We ran r2SCAN meta-GGA on hexagonal In3RhSc8 (P63mc, #186) and found that its cell volume per atom is 22.4 A^3/atom.
When TlCrSnCl6 (P312) is calculated with HSE06 hybrid DFT, the max abs(m) in Cr atomic spheres is 2.76 μ_B.
We ran r2SCAN meta-GGA on rhombohedral YO (R-3m, #166) and found that its interband contribution to ε_2 at 0.5 eV is 27, its interband contribution to ε_2 at 0.75 eV is 14, its interband contribution to ε_2 at 1 eV is 9.9, its interband contribution to ε_2 at 1.25 eV is 8.2, its interband contribution to ε_2 at 1.5 eV is 7.5 and its interband contribution to ε_2 at 2 eV is 10.
We ran r²SCAN+rVV10 shifted to the HSE06 gap on tetragonal Al4MnHgSe8 (P-4, #81) and found that its static refractive index n(0) is 2.43, its optical permittivity ε_opt is 5.88, its refractive index at 589 nm is 2.58, its long-wavelength Δn is 0.030, its birefringence Δn at 589 nm is 0.040 and its photon energy at which the direct absorption coefficient reaches 1 μm⁻¹ is 2.80 eV.